Zn2VO4 [Fd-3m] by PBEsol+DMFT -> largest local d moment surviving at long times in the paramagnet 0.975 μB, maximum equal-time d-shell moment 1.550 μB
CoGaGe [P4/nmm] by PBEsol+DMFT -> largest local d moment surviving at long times in the paramagnet 0.305 μB, maximum equal-time d-shell moment 1.383 μB, quasiparticle mass enhancement factor m*/mb 1.518
TaFe4Rh [F-43m] by PBEsol+DMFT -> largest local d moment surviving at long times in the paramagnet 1.120 μB, maximum equal-time d-shell moment 2.049 μB
ScCo4Zn [F-43m], Mg_Zn defect, 1-in-4 replacement by PBEsol+DMFT -> largest local d moment surviving at long times in the paramagnet 0.555 μB, maximum equal-time d-shell moment 1.508 μB
CoPtSi(110) surface [F-43m], 5.8 Å thick film by PBEsol+DMFT -> largest local d moment surviving at long times in the paramagnet 1.054 μB, maximum equal-time d-shell moment 1.558 μB, quasiparticle mass enhancement factor m*/mb 4.428
La2Ru3Co [R-3m], La_Co⁰ defect, 24 atoms per supercell by PBEsol+DMFT -> largest local d moment surviving at long times in the paramagnet 0.503 μB, maximum equal-time d-shell moment 1.566 μB
Mn2IrN [P-6m2], Zn_Mn defect, 1-in-18 replacement by PBEsol+DMFT -> largest local d moment surviving at long times in the paramagnet 3.197 μB, maximum equal-time d-shell moment 3.493 μB
LaScTiIr2 [I-4m2] by PBEsol+DMFT -> largest local d moment surviving at long times in the paramagnet 0.172 μB, maximum equal-time d-shell moment 1.576 μB, quasiparticle mass enhancement factor m*/mb 1.069
V2CoAl [I4/mmm] by PBEsol+DMFT -> largest local d moment surviving at long times in the paramagnet 0.324 μB, maximum equal-time d-shell moment 1.907 μB
MnCu4ZnAl2 [P4/mmm], Al_Mn⁰ defect, 32 atoms per supercell by PBEsol+DMFT -> largest local d moment surviving at long times in the paramagnet 3.151 μB, maximum equal-time d-shell moment 3.359 μB
AgMnSe2(11-20) surface [R3m], 7.3 Å thick film by PBEsol+DMFT (remark: not the ground state) -> largest local d moment surviving at long times in the paramagnet 3.973 μB, maximum equal-time d-shell moment 4.085 μB
L10 NiFe [P4/mmm] by PBEsol+DMFT -> largest local d moment surviving at long times in the paramagnet 2.226 μB, maximum equal-time d-shell moment 2.582 μB
MgCu2SiS4 [Pmn2_1], Mn_Cu defect, 1-in-8 replacement by PBEsol+DMFT -> largest local d moment surviving at long times in the paramagnet 3.822 μB, maximum equal-time d-shell moment 3.868 μB
Mg3YScCo2 [C2/m] by PBEsol+DMFT -> largest local d moment surviving at long times in the paramagnet 0.266 μB, maximum equal-time d-shell moment 1.427 μB, quasiparticle mass enhancement factor m*/mb 1.323
InCrO3 [R-3] by PBEsol+DMFT -> largest local d moment surviving at long times in the paramagnet 2.928 μB, maximum equal-time d-shell moment 3.062 μB
Ta3MnGa2C2 [P3m1] by PBEsol+DMFT -> largest local d moment surviving at long times in the paramagnet 2.128 μB, maximum equal-time d-shell moment 2.755 μB